* rhombohedral TiV7 in #166: SOGGA electronic DOS in a window of about ±0.4 eV centered on the Fermi energy 1.711 states/eV per atom
* ScGa2AlN4 in P-4m2, neutral Sc-on-Al antisite, 32-atom cell, from the pure elements: PET-OMat-S (machine-learned potential) energy of formation 0.1 eV
* rhombohedral ScIn3S6 in #146, sulfur-site selenium (Se_S) (site 2 of 2), 1-in-18 replacement: hybrid DFT (HSE06) (remark: doubtful: it includes the strain energy of another functional's geometry) substitutional energy 0.2 eV
* tetragonal La4Ni3O8 in #139, nickel-site vanadium (site 1 of 2), 1-in-6 replacement: DFT (r2SCAN) a 3.975 Å, lattice constant c 26.22 Å, ⟨d⟩ from the doped site to its 4 NNs 1.958 Å, change in cell volume per atom 1.937 %
* Ta2CS2, neutral vacancy on the carbon sublattice (V_C) in a sheet, pure-element reservoirs, 35-atom supercell: hybrid DFT (HSE06) (remark: doubtful: it includes the strain energy of another functional's geometry) energy of formation 2.3 eV
* tetragonal TiNiGe in #129, neutral vacancy on the nickel sublattice (V_Ni), 24-atom supercell: DFT (LDA) electronic DOS in a window of about ±0.4 eV centered on the Fermi energy 0.569 states/eV per atom
* monoclinic Pt3In in #12, indium-site tin (Sn_In), 1-in-8 replacement: hybrid DFT (HSE06) electronic DOS in a window of about ±0.4 eV centered on the Fermi energy 0.393 states/eV per atom
* monoclinic LuPd2Au2 in #12: DFT (r2SCAN) computed Eg 0.0 eV
* tetragonal YPd5Si in #123, neutral vacancy on the palladium sublattice (V_Pd) (11-fold site), 28-atom supercell: DFT-PBEsol electronic DOS in a window of about ±0.4 eV centered on the Fermi energy 0.186 states/eV per atom
* orthorhombic LiCd2GaSe2S2 in #42: DFT (r2SCAN) B0 48 GPa
* BaMgPt2Zn in I-4m2, Ir substituting for Pt, 1 in 10: r²SCAN+SOC (remark: doubtful: it includes the strain energy of another functional's geometry) substitutional energy 1.3 eV
* trigonal NbW3Se7Te in #156, selenium-site phosphorus (P_Se) (site 4 of 7), 1-in-21 replacement: r²SCAN+D3(BJ) electronic DOS in a window of about ±0.4 eV centered on the Fermi energy 0.257 states/eV per atom
* orthorhombic BaIn in #63: SG4 electronic DOS in a window of about ±0.2 eV centered on the Fermi energy 0.416 states/eV per atom
* rhombohedral ordered Cd0.25Hg0.75S0.5Te0.5 in #160: r²SCAN0 computed largest eigenvalue gap in the neighborhood of the Fermi level 0.501 eV, computed HOMO-LUMO gap 0.501 eV
* tetragonal NiHfAs2 in #129, (100) slab, film thickness 7.6 Å: DFT (r2SCAN) vacuum work function 4.6 eV
* orthorhombic Al4N3P in #36, neutral vacancy on the nitrogen sublattice (V_N) (site 1 of 2), 48-atom supercell: DFT (r2SCAN) computed largest eigenvalue gap in the neighborhood of the Fermi level 0.947 eV, computed HOMO-LUMO gap 0.947 eV
* Cu3PS4 in P-43m, neutral P vacancy, 32-atom cell: hybrid DFT (HSE06) electronic DOS in a window of about ±0.4 eV centered on the Fermi energy 0.450 states/eV per atom
* rhombohedral Cu2Sb3 in #167, (10-11) slab, film thickness 5.6 Å: DFT (r2SCAN) (remark: doubtful: it includes the strain energy of another functional's geometry) surface energy σ 0.4 J/m2
* tetragonal YAlGe in #139, yttrium-site lanthanum (La_Y), 1-in-10 replacement: PET-OMAD-S (machine-learned potential) substitutional energy 0.3 eV
* Pb7Se4Te3 in Cm, S substituting for Se (site 4 of 4), 1 in 12: hybrid DFT (HSE06) computed largest eigenvalue gap in the neighborhood of the Fermi level 0.780 eV, computed HOMO-LUMO gap 0.780 eV
* tetragonal CaY2O2 in #139, (100) slab, film thickness 5.8 Å: hybrid DFT (HSE06) computed Eg 0.0 eV
* TiCu2Al in Fm-3m, (110) surface, 6.3 Å film: HISS (remark: doubtful: it includes the strain energy of another functional's geometry) surface energy σ 2.1 J/m2
* cubic Fr2TlRhF6 in #225, (110) slab, film thickness 6.5 Å: PET-MAD-S 1.6 (machine-learned potential) surface energy σ 0.3 J/m2
* tetragonal V2MoFe in #123, neutral molybdenum on the vanadium site (Mo_V), 32-atom supercell: vdW-DF2 electronic DOS in a window of about ±0.4 eV centered on the Fermi energy 0.995 states/eV per atom
* monoclinic ordered Hf0.5Ti0.5Te2 in #10: PET-OMat-S (machine-learned potential) (remark: doubtful: it includes the strain energy of another functional's geometry) formation enthalpy -0.8 eV/atom
* rhombohedral YGaSe2 in #166, (11-20) slab, film thickness 8.1 Å: hybrid DFT (HSE06) valence band maximum below the vacuum level 4.6 eV
* tetragonal Pd4Cu5 in #139, (110) slab, film thickness 17.0 Å: hybrid DFT (HSE06) (remark: doubtful: it includes the strain energy of another functional's geometry) surface energy σ 1.4 J/m2
* orthorhombic In3PAs2 in #44, (100) slab, film thickness 6.4 Å: DFT-PBEsol EA 4.6 eV
* hexagonal Ti3Co2Au3 in #189: DFT (r2SCAN) volume 15 A^3/atom
* orthorhombic La3As2S in #71, (100) slab, film thickness 8.5 Å: GAM surface energy σ 0.9 J/m2
* tetragonal BaLaTi2O6 in #123, neutral nitrogen interstitial defect (N_i), pure-element reservoirs, 30-atom supercell: DFT-PBEsol energy of formation 2.6 eV
* tetragonal ordered ZnGe0.5Si0.5N2 in #82, germanium-site tin (Sn_Ge), 1-in-4 replacement: DFT (r2SCAN) a 4.524 Å, lattice constant c 8.625 Å, ⟨d⟩ from the doped site to its 4 NNs 2.031 Å, change in cell volume per atom 2.294 %